Calculated properties

one Co atom on substrate-free monolayer 1H-MoSe<sub>2</sub> with a Mo-centred vacancy complex that includes all six Se neighbours, three from each face
functional: rev-vdW-DF2 on r2SCAN+rVV10 geometries
remark: the same calculation in r2SCAN+rVV10 missed its lab check; includes a lasting relaxation of the sheet; the empty opening is metastable
adsorption energy at the most stable site, relative to the isolated atom (positive = bound): 5.65 eV
relative energy of the deepest site (zero: adatom on pristine sheet): -3.32 eV